| Compound | Symmetry | Functional | Remark | Result |
|---|---|---|---|---|
| C16H16N2O10Zn | P1 | r²SCAN+rVV10 | - | elastic constant C44 6.8 GPa; elastic constant C55 11.3 GPa; elastic constant C66 15.8 GPa; elastic constant C14 1.2 GPa; elastic constant C15 4.1 GPa; elastic constant C16 -12.3 GPa |
| C2H8CdCl2N4S2 | Pmn21 | r²SCAN+rVV10 | - | elastic constant C44 3.6 GPa; elastic constant C55 7.9 GPa; elastic constant C66 15.3 GPa |
| CoPt2Se6 | C2/m | r²SCAN+rVV10 | elastically unstable | elastic constant C46 6.4 GPa |
| CaYIn | P3m1 | r²SCAN | - | elastic constant C11 88.7 GPa; elastic constant C12 37.6 GPa; elastic constant C13 17.6 GPa; elastic constant C33 76.6 GPa; elastic constant C44 34.6 GPa; elastic constant C14 -2.1 GPa |
| Mg6AuAl2 | P-62m | r²SCAN | - | elastic constant C11 109 GPa; elastic constant C12 35.0 GPa; elastic constant C13 39.5 GPa; elastic constant C33 61.7 GPa; elastic constant C44 25.0 GPa |
| NbWCr2 | #225 | r²SCAN | - | elastic constant C11 440 GPa; elastic constant C12 138 GPa; elastic constant C44 66.4 GPa |
| Ti4Ru5In | #123 | r²SCAN | - | elastic constant C11 414 GPa; elastic constant C12 122 GPa; elastic constant C13 129 GPa; elastic constant C33 373 GPa; elastic constant C44 90.0 GPa; elastic constant C66 100 GPa |
| TlBi2Cl7 | #2 | r²SCAN+rVV10 | - | elastic constant C11 26.5 GPa; elastic constant C12 15.9 GPa; elastic constant C13 12.2 GPa; elastic constant C22 39.4 GPa; elastic constant C23 14.7 GPa; elastic constant C33 36.8 GPa |
| La2Rh4SnAs3 | #115 | r²SCAN | - | elastic constant C11 177 GPa; elastic constant C12 95.3 GPa; elastic constant C13 130 GPa; elastic constant C33 172 GPa; elastic constant C44 59.0 GPa; elastic constant C66 42.5 GPa |
| LaBi3Mn8O20 | #6 | r²SCAN+U | - | elastic constant C46 0.2 GPa |
| ZnPtO3 | #148 | r²SCAN | - | elastic constant C11 317 GPa; elastic constant C12 157 GPa; elastic constant C13 137 GPa; elastic constant C33 200 GPa; elastic constant C44 29.9 GPa; elastic constant C14 13.3 GPa |
| Bi3SbS6 | #11 | r²SCAN+rVV10 | - | elastic constant C11 57.5 GPa; elastic constant C12 23.7 GPa; elastic constant C13 21.5 GPa; elastic constant C22 89.3 GPa; elastic constant C23 18.5 GPa; elastic constant C33 42.8 GPa |
| Cu2Mn(PO4)2 | #1 | r²SCAN+U | - | elastic constant C24 10.4 GPa; elastic constant C25 13.0 GPa; elastic constant C26 -28.4 GPa; elastic constant C34 21.9 GPa; elastic constant C35 22.2 GPa; elastic constant C36 -7.9 GPa |
| Y6CuS5 | #12 | r²SCAN | - | elastic constant C46 20.0 GPa |
| Mg2Pt3Ge | P63/mmc | r²SCAN | - | elastic constant C11 291 GPa; elastic constant C12 103 GPa; elastic constant C13 86.6 GPa; elastic constant C33 287 GPa; elastic constant C44 25.1 GPa |
| BaPd4Al8 | #139 | r²SCAN | - | elastic constant C11 230 GPa; elastic constant C12 50.4 GPa; elastic constant C13 55.6 GPa; elastic constant C33 228 GPa; elastic constant C44 56.3 GPa; elastic constant C66 55.3 GPa |
| β-tellurium(IV) oxide | #61 | r²SCAN+rVV10 | - | elastic constant C11 40.8 GPa; elastic constant C12 38.9 GPa; elastic constant C13 26.6 GPa; elastic constant C22 94.5 GPa; elastic constant C23 26.9 GPa; elastic constant C33 51.1 GPa |
| Pr3Cu3Sb4 | #220 | r²SCAN | - | elastic constant C11 147 GPa; elastic constant C12 42.0 GPa; elastic constant C44 50.7 GPa |
| Y4Ir2In5 | #10 | r²SCAN | - | elastic constant C44 42.7 GPa; elastic constant C55 32.2 GPa; elastic constant C66 39.4 GPa; elastic constant C15 -8.4 GPa; elastic constant C25 -0.7 GPa; elastic constant C35 3.5 GPa |
| Tl2PbHfS4 | #15 | r²SCAN+rVV10 | - | elastic constant C46 10.9 GPa |
| MgTi2VO6 | R3 | r²SCAN+U | - | elastic constant C11 319 GPa; elastic constant C12 136 GPa; elastic constant C13 121 GPa; elastic constant C33 283 GPa; elastic constant C44 81.8 GPa; elastic constant C14 7.8 GPa |
| La3Co4Zn2 | #12 | r²SCAN | - | elastic constant C11 81.3 GPa; elastic constant C12 47.1 GPa; elastic constant C13 58.0 GPa; elastic constant C22 113 GPa; elastic constant C23 60.3 GPa; elastic constant C33 124 GPa |
| TbAuIn | #189 | r²SCAN | - | elastic constant C11 155 GPa; elastic constant C12 55.0 GPa; elastic constant C13 83.1 GPa; elastic constant C33 101 GPa; elastic constant C44 62.3 GPa |
| Na3FeSe3 | P21/c | r²SCAN | - | elastic constant C44 12.9 GPa; elastic constant C55 14.1 GPa; elastic constant C66 8.7 GPa; elastic constant C15 -0.2 GPa; elastic constant C25 -4.1 GPa; elastic constant C35 -1.7 GPa |
| Sr2Rh3ZnGa4 | P-4m2 | r²SCAN | - | elastic constant C11 134 GPa; elastic constant C12 52.0 GPa; elastic constant C13 86.6 GPa; elastic constant C33 126 GPa; elastic constant C44 33.3 GPa; elastic constant C66 14.5 GPa |
| BaNi(SeO3)2 | #15 | r²SCAN+U | - | elastic constant C46 -9.6 GPa |
| Cu4Zn5Ga | #12 | r²SCAN | - | elastic constant C46 11.6 GPa |
| Sr2YSe3 | #164 | r²SCAN+rVV10 | - | elastic constant C11 105 GPa; elastic constant C12 28.3 GPa; elastic constant C13 41.1 GPa; elastic constant C33 97.0 GPa; elastic constant C44 51.4 GPa; elastic constant C14 19.1 GPa |
| TiMo5 | C2/m | r²SCAN | - | elastic constant C11 360 GPa; elastic constant C12 202 GPa; elastic constant C13 167 GPa; elastic constant C22 377 GPa; elastic constant C23 155 GPa; elastic constant C33 410 GPa |
| Sr2Pb2CuFeO6 | Pmc21 | r²SCAN+U | - | elastic constant C44 40.4 GPa; elastic constant C55 19.5 GPa; elastic constant C66 17.6 GPa |
| LiMgInMo3O12 | P-1 | r²SCAN | - | elastic constant C45 -2.7 GPa; elastic constant C46 -0.2 GPa; elastic constant C56 -1.5 GPa |
| Nb3Se4 | #176 | r²SCAN | - | elastic constant C11 111 GPa; elastic constant C12 38.5 GPa; elastic constant C13 63.9 GPa; elastic constant C33 170 GPa; elastic constant C44 62.1 GPa |